Crystal & Theory & Remark & Electron barrier [eV] & Hole barrier [eV] \\
\hline
P-6m2 NbN(10-10) on Fm-3m SrTe(100) & r2SCAN+rVV10 with HSE06 band edges & this method failed a lab check: a barrier's change between two metals on one substrate & 1.91 & 0.284 \\